{"compound": "alpha-Al2O3", "system": "calcium–carbon complex (Ca(Al)–C(Al)), charge +1, spin 1/2, about C1 symmetry, nucleus: Al with 6 O at 1.83 to 1.97 Å, 1.83 Å from the atom with the most spin", "method": "PBEsol on HSE06 geometries", "remark": "a lower, rearranged state exists", "quadrupole coupling eQVzz/h of ²⁷Al [MHz]": -6.60, "net spin on the atom (in its Voronoi cell) [electrons]": -0.004}